DFT-LDA run on scheelite SrWO₄ in I4₁/a, (001) slab, 11.8 Å thick finished: surface energy = 0.67 J/m²
SevenNet-0 (machine-learned potential) run on B2 NiMn, (110) slab, 12.2 Å thick finished: surface energy = 1.46 J/m²
GGA-PBE run on HfTi₂N₃ in Immm, (010) slab, 8.7 Å thick finished: surface energy = 1.35 J/m²
RPBE run on FeSi-type AuBe, (001) slab, 9.3 Å thick (remark: doubtful: it includes the strain energy of another functional's geometry) finished: surface energy = 1.16 J/m²
r²SCAN+D4 run on low cristobalite (SiO₂), (100) slab, 10.1 Å thick (remark: doubtful: it includes the strain energy of another functional's geometry) finished: surface energy = 2.25 J/m² [experiment: SiO2 (phase not stated): mean surface energy = 0.287 J/m²]
GGA-PBEsol run on ordered CdSe₀.₅Te₀.₅ in P3m1, (11-20) slab, 6.6 Å thick (remark: doubtful: it includes the strain energy of another functional's geometry) finished: surface energy = 0.26 J/m²
SevenNet-0 (machine-learned potential) run on CsKSe in F-43m, (110) slab, 14.2 Å thick finished: surface energy = 0.15 J/m²
MS2 run on NbP in I41md, (110) surface, 3.5 Å film (remark: doubtful: it includes the strain energy of another functional's geometry) finished: surface energy = 2.28 J/m²